Simulation summary

Pt3Cd (Pm-3m) by r2SCAN -> formation energy -0.24 eV per atom
Sr<sub>3</sub>Ge<sub>2</sub>As<sub>4</sub> (C2/c) by r2SCAN+rVV10 -> formation energy -0.95 eV per atom
KOH·2H<sub>2</sub>O (Imma) by r2SCAN+rVV10 -> formation energy -1.26 eV per atom [measured: KOH(H2O)2 (phase not stated): formation enthalpy = -251.2 kcal/mol (298.15 K)]
LuGaN2 (P3m1) by r2SCAN -> formation energy -1.14 eV per atom
LuOF (F-43m) by r2SCAN -> formation energy -4.08 eV per atom
NiMnAs (Pnma) by PBE -> formation energy -0.24 eV per atom
Y<sub>2</sub>SiIBr (P3m1) by r2SCAN+rVV10 -> formation energy -1.47 eV per atom
AgYbSb (Pnma) by r2SCAN+rVV10 -> formation energy -0.78 eV per atom
CrMnLiO<sub>4</sub> (Imma) by r2SCAN+U -> formation energy -2.23 eV per atom
Mo<sub>2</sub>VN<sub>3</sub> (P-6m2) by r2SCAN -> formation energy -0.76 eV per atom
Ni<sub>5</sub>YP<sub>3</sub> (Cmcm) by r2SCAN -> formation energy -0.83 eV per atom
Pb<sub>2</sub>CaTeO<sub>6</sub> (R-3) by r2SCAN -> formation energy -1.73 eV per atom
Al<sub>2</sub>Ga<sub>2</sub>InAs<sub>5</sub> (C2) by r2SCAN+rVV10 -> formation energy -0.48 eV per atom
AlZnSbTe (R3m) by r2SCAN+rVV10 -> formation energy -0.38 eV per atom
NaLiSi3O7 (C2221) by r2SCAN -> formation energy -2.80 eV per atom
WBeO<sub>4</sub> (I4<sub>1</sub>/amd) by PBE -> formation energy -2.23 eV per atom
Rb3LuV2O8 (P-3m1) by r2SCAN+rVV10 -> formation energy -2.83 eV per atom
Nb<sub>3</sub>Ra<sub>2</sub>RbO<sub>10</sub> (P1) by HSE06 -> formation energy -2.77 eV per atom
GeF4 (I-43m) by r2SCAN+rVV10 -> formation energy -2.54 eV per atom
Br (R-3m) by r2SCAN+D3 -> formation energy 0.50 eV per atom
AlNa<sub>3</sub>As<sub>2</sub> (Ibam) by r2SCAN -> formation energy -0.67 eV per atom
AlZr<sub>2</sub> (P6/mmm) by PBE -> formation energy -0.04 eV per atom
Mn<sub>2</sub>CoF<sub>6</sub> (C2/m) by r2SCAN+U -> formation energy -2.73 eV per atom
Tl2TiS3 (P21/m) by r2SCAN -> formation energy -0.99 eV per atom